{"compound": "Al3PtCo2", "space_group": "P4/mmm", "method": "r²SCAN", "elastic constant C33 [GPa]": 265.0, "elastic constant C44 [GPa]": 120.2, "ν_VRH": 0.272, "longitudinal sound velocity vl (polycrystalline) [km s⁻¹]": 6.249, "shear sound speed (polycrystalline) [km s⁻¹]": 3.495, "θD from the mean sound velocity [K]": 501.8}